Simulation summary

Task: estimate the HISS result for NiO2F2 (P-1) (-2.4% uniaxial strain along [010]).
Answer: theoretical minimum direct energy gap 2.706 eV

Task: estimate the DFT (r2SCAN) result for BaNi2P2 (I4/mmm) (+2.4% biaxial strain in the (001) plane) (remark: without LO-TO splitting).
Answer: maximum zone-center phonon frequency (no LO-TO splitting) 326 cm^-1

Task: estimate the TM result for orthorhombic La3Y3Zn3AlSn2 (Imm2, no. 44) (constrained to the La3Y3Zn3AlGa2 lattice).
Answer: theoretical bandgap 0.0 eV

Task: estimate the hybrid DFT (HSE06) result for KRb2Cu3AsP (R3m).
Answer: mean atomic volume 27 A^3/atom

Task: estimate the GFN1-xTB (tight binding) result for rhombohedral InAl4PAs4 (R3m, no. 160) ((0001) plane strained biaxially by +3%).
Answer: energy difference ΔE with respect to the unstrained lattice 13.71 meV per atom and half-trace of the in-plane stress tensor (compression negative) 3.139 GPa

Task: estimate the r2SCAN+D3(BJ) result for tetragonal Hf3Te2 (I4/mmm, no. 139) ((001) plane strained biaxially by +0.75%) (remark: without LO-TO splitting).
Answer: maximum zone-center phonon frequency (no LO-TO splitting) 177 cm^-1

Task: estimate the optB88-vdW result for cubic Ru2Si (Fm-3m, no. 225) (at 12 GPa).
Answer: mean atomic volume 14 A^3/atom

Q: What does PET-OMat-S (machine-learned potential) give for cubic NaBaBi (F-43m, no. 216) (remark: without LO-TO splitting)?
A: The maximum zone-center phonon frequency (no LO-TO splitting) is 115 cm^-1.

Q: What does DFT-PBEsol give for orthorhombic TiAl2 (Cmmm, no. 65) (under +4.5% shear between [100] and [001])?
A: The density of electronic states g(E) within roughly 0.2 eV on either side of the Fermi level is 0.443 states/eV per atom, the energy difference ΔE with respect to the unstrained lattice is 10.01 meV per atom and the stress in shear is 4.611 GPa.

Q: What does DFT (r2SCAN) give for orthorhombic Zr5Cr (Cmmm, no. 65)?
A: The E_form is 0.1 eV atom⁻¹.

As measured, unstrained HgTe (F-43m) has a band gap of 0.0 eV (300 K).
Task: estimate the r2SCAN+D3(BJ)+SOC result for HgTe (F-43m) (+1.5% biaxial strain in the (110) plane) (remark: doubtful: so small a gap may close between the k-points).
Answer: theoretical bandgap 0.0 eV

Task: estimate the WC result for Pb4Mg2S3Se3 (C2/m).
Answer: theoretical bandgap 0.6 eV